Computed values

Formula & Symmetry & Method & Remark & Enthalpy of formation [eV atom⁻¹] \\
\hline
CsRbLiSb & P2₁/m & r²SCAN+D3(BJ)-ATM & - & -0.6 \\
Mg3CdSSeTe2 & Cm & GGA-PBEsol & - & -0.9 \\
Fe2GaC & C2/m & PET-OMat-S (machine-learned potential) & not the ground state & 0.0 \\
Mn2AuGe & P4/mmm & GGA-PBEsol & - & 0.1 \\
In₄AsSb₃ & P3m1 & BEEF-vdW & - & -0.1 \\
CsRbTe & P4₂/mmc & GGA-PBEsol & - & -1.0 \\
CO₂ & Ibam & LDA & doubtful: it includes the strain energy of another functional's geometry & -1.1 \\
Ti₃WO₈ & Immm & MS-B86bl & doubtful: it includes the strain energy of another functional's geometry & -2.6 \\
Ti₄TaPd₃ & P4/mmm & r²SCAN & - & -0.4 \\
CaZnSi & I4₁md & r²SCAN & - & -0.5 \\
Ti₆Se₅O & P6̄2m & GGA-PBEsol & - & -1.3 \\
MgLuNS & P4/mmm & LAK & - & -1.5 \\